HISS run on (V_O + F) complex near the SiO2/Si0.5Ge0.5(001) interface with Si0.5Ge0.5 coherently strained to Si, at a depth of 0.3 Å in the Si0.5Ge0.5 from interface 1 (remark: one site in one model; a metastable level in HSE06; the same calculation in HSE06 missed its lab check) finished: E(+1/0) − EV, with EV of Si0.5Ge0.5 = 0.68 eV, E(0/-1) − EV, with EV of Si0.5Ge0.5 = 0.75 eV